Simulation summary

1. double perovskite Ba2MgReO6, neutral oxygen vacancy, 30-atom simulation cell: GGA-PBE average outward relaxation of the first-neighbor shell around the defect 0.069 Å, maximum host-atom displacement 0.120 Å
2. NbMoS2Se2 (#187), neutral niobium antisite on the molybdenum site, 24-atom simulation cell: r2SCAN+D3(BJ) average outward relaxation of the first-neighbor shell around the defect 0.032 Å, maximum host-atom displacement 0.063 Å
3. NbWMo2S8 (#1), neutral sulfur vacancy (site 6 of 8), 24-atom simulation cell: r2SCAN+D3(BJ) average outward relaxation of the first-neighbor shell around the defect -0.018 Å, maximum host-atom displacement 0.056 Å
4. Al2AsPO8 (#16), neutral oxygen vacancy (next to 1 Al and 1 As), 24-atom simulation cell: PBE+D3(BJ) average outward relaxation of the first-neighbor shell around the defect 0.614 Å, maximum host-atom displacement 1.551 Å
5. KCaCO3F (#187), neutral oxygen vacancy, 28-atom simulation cell: r²SCAN average outward relaxation of the first-neighbor shell around the defect -0.224 Å, maximum host-atom displacement 0.224 Å
6. ordered Hg0.4Zn0.6S (#8), neutral mercury vacancy (site 1 of 2), 30-atom simulation cell: GGA-PBEsol average outward relaxation of the first-neighbor shell around the defect -0.280 Å, maximum host-atom displacement 0.375 Å
7. SnGe4SeTe4 (Cm), neutral Te-on-Ge antisite (site 3 of 4), 30-atom cell: r2SCAN+rVV10 average outward relaxation of the first-neighbor shell around the defect 0.237 Å, maximum host-atom displacement 0.413 Å
8. ordered PtGe0.375Si0.625 (#6), neutral germanium vacancy (next to 1 Ge, 6 Pt and 1 Si), 32-atom simulation cell: r²SCAN average outward relaxation of the first-neighbor shell around the defect -0.038 Å, maximum host-atom displacement 0.211 Å
9. NbWS3Se (P3m1), neutral W-on-Se antisite, 24-atom cell: rev-vdW-DF2 average outward relaxation of the first-neighbor shell around the defect -0.267 Å, maximum host-atom displacement 0.320 Å
10. Li2S (#71), neutral lithium vacancy, 24-atom simulation cell, +3.6% equibiaxial strain parallel to (110): GGA-PBE average outward relaxation of the first-neighbor shell around the defect 0.081 Å, maximum host-atom displacement 0.173 Å
11. Ba3Si6N4O9 (P3), neutral N vacancy (site 1 of 2), 44-atom cell: GGA-PBEsol average outward relaxation of the first-neighbor shell around the defect -0.094 Å, maximum host-atom displacement 0.098 Å
12. Mg4P2Se (#123), neutral phosphorus antisite on the selenium site, 28-atom simulation cell: LDA average outward relaxation of the first-neighbor shell around the defect -0.082 Å, maximum host-atom displacement 0.095 Å
13. Al2GaAs3 (#9), neutral aluminum antisite on the gallium site, 36-atom simulation cell: GGA-PBEsol average outward relaxation of the first-neighbor shell around the defect -0.006 Å, maximum host-atom displacement 0.007 Å
14. In2AlP2As (#156), neutral aluminum antisite on the arsenic site, 24-atom simulation cell: GGA-PBE average outward relaxation of the first-neighbor shell around the defect 0.030 Å, maximum host-atom displacement 0.098 Å
15. TaWN2 (#156), neutral nitrogen vacancy (next to 4 W), 32-atom simulation cell, +0.8% equibiaxial strain parallel to (0001): GGA-PBE average outward relaxation of the first-neighbor shell around the defect -0.092 Å, maximum host-atom displacement 0.185 Å
16. SnGeSSe (#6), neutral sulfur vacancy (next to 1 Ge and 2 Sn), 32-atom simulation cell: r2SCAN+rVV10 average outward relaxation of the first-neighbor shell around the defect -0.331 Å, maximum host-atom displacement 0.371 Å